MgCdZn2S4 (Pm) | DFT-PBE | energy of formation -0.90 eV/atom